Crystal & Symmetry & Case & Method & Result \\
\hline
Cu₂Si₄TiZr & No. 99 & - & vdW-DF3-opt2 & average DOS within approximately ±0.2 eV of the Fermi level 0.462 states/eV per atom \\
AuF₂ & No. 64 & - & rVV10 & average DOS within approximately ±0.2 eV of the Fermi level 0.532 states/eV per atom \\
Ge₂Lu₂NbTi & No. 115 & - & DFT (PBEsol) & average DOS within approximately ±0.2 eV of the Fermi level 0.822 states/eV per atom \\
Al₆NbTi & No. 123 & - & DFT (r2SCAN) & average DOS within approximately ±0.2 eV of the Fermi level 0.269 states/eV per atom \\
Si₇Sn & No. 156 & - & SCAN & average DOS within approximately ±0.2 eV of the Fermi level 0.062 states/eV per atom \\
AgAl₂Pd & No. 225 & - & DFT (r2SCAN) & average DOS within approximately ±0.2 eV of the Fermi level 0.193 states/eV per atom; intraband plasma frequency ω_p (isotropic average) 7.704 eV; orientation-averaged ρλ product 10.83 10⁻¹⁶ Ω m² \\
AuBa₂CuO₄ & No. 123 & (100)-plane biaxial strain: -3% & DFT (r2SCAN) & average DOS within approximately ±0.2 eV of the Fermi level 0.464 states/eV per atom; spin polarisation of the electronic states near the Fermi level -55.10 %; maximum spin magnetic moment on a single atom 0.157 μ_B; direction-averaged in-plane stress σ_ip (positive for tension) -4.757 GPa \\
AuCuInPd & No. 47 & - & DFT (PBEsol) & average DOS within approximately ±0.2 eV of the Fermi level 0.363 states/eV per atom; avg. Fermi velocity v_F 7.639 10⁵ m/s; Hill shear modulus 41.80 GPa; polycrystalline Young's modulus (Hill) 115.0 GPa; intraband plasma frequency ω_p (isotropic average) 7.021 eV; orientation-averaged ρλ product 9.983 10⁻¹⁶ Ω m² \\
GaNiRu₂ & No. 123 & - & DFT (r2SCAN) & average DOS within approximately ±0.2 eV of the Fermi level 0.858 states/eV per atom; avg. Fermi velocity v_F 3.893 10⁵ m/s; Hill shear modulus 116.6 GPa; polycrystalline Young's modulus (Hill) 303.0 GPa; c11 450.1 GPa; c12 92.70 GPa \\
Heusler LuCu2In & Fm-3m & - & DFT (PBEsol) & average DOS within approximately ±0.2 eV of the Fermi level 0.335 states/eV per atom; avg. Fermi velocity v_F 7.146 10⁵ m/s; intraband plasma frequency ω_p (isotropic average) 5.310 eV; orientation-averaged ρλ product 13.09 10⁻¹⁶ Ω m² \\
MgYCu4 & F-43m & - & PBEsol+SOC & average DOS within approximately ±0.2 eV of the Fermi level 0.452 states/eV per atom \\
PtBiTe & Pmn21 & +0.8% uniaxial strain along [001] & MVS & average DOS within approximately ±0.2 eV of the Fermi level 0.527 states/eV per atom \\